I4/m XeIF7(112) covered by Fm-3m gold(111) | r2SCAN+rVV10 with HSE06 band edges (remark: this method failed a lab check: a barrier's change between two metals on one substrate) | electron barrier 0.881 eV | hole barrier 3.81 eV
Pnma thallium fluoroberyllate (001) covered by I4/mcm ditantalum boride (101) | r2SCAN+rVV10 with HSE06 band edges (remark: this method failed a lab check: a barrier's change between two metals on one substrate) | electron barrier 1.65 eV | hole barrier 3.41 eV